First-principles data

Compound & Symmetry & Functional & Volume [Å³ per atom] \\
\hline
NaHS & I4mm & SCAN & 18.4 \\